Computed values

According to rev-vdW-DF2//r2SCAN+rVV10, the reaction I(g) → I(surface) on I adsorbed on clean Ru(0001), coverage 5.3 nm⁻² (in-plane supercell area: 0.76 nm2) (remark: r2SCAN+rVV10 missed its lab check) has a mean reaction energy (from zero up to this coverage) of -3.63 eV.
At the HSE06//r2SCAN+rVV10 level, the reaction O(surface) + 2 HF(g) → 2 F(surface) + H2O(g) on rearranged form of fluorinated hexagonal La2O3(0001), with F, after replacing 5.0 O per nm² by 2 F each (in-plane supercell area: 1.20 nm2) (remark: not checked against measurements) shows a mean reaction energy (from zero up to this coverage) of -2.21 eV and a mean reaction energy (from 3.3 per nm² up to this coverage) of -2.38 eV.
According to RPBE//r2SCAN+rVV10, the reaction OH(surface) + HCl(g) → Cl(surface) + H2O(g) on Ge(100)-(2×1) with one OH and one H on each dimer, all OH on the same side of the dimer row, after replacing 2.3 OH per nm² by Cl (in-plane supercell area: 1.28 nm2) (remark: r2SCAN+rVV10 missed its lab check on metals) has a mean reaction energy (from zero up to this coverage) of -0.55 eV and a mean reaction energy (from 1.6 per nm² up to this coverage) of -0.47 eV.
At the r2SCAN+rVV10 level, the reaction 1/2 Cl2(g) → Cl(surface) on Cl adsorbed on clean Rh(100), coverage 20.9 nm⁻² (in-plane supercell area: 1.15 nm2) (remark: this method missed its lab check; a rebuilt layer, which a real surface needn't reach; its electronic state is in doubt; r2SCAN+rVV10's magnetism here may be an artefact) shows a mean reaction energy (from zero up to this coverage) of -1.40 eV and a mean reaction energy (from 13.9 per nm² up to this coverage) of -0.83 eV.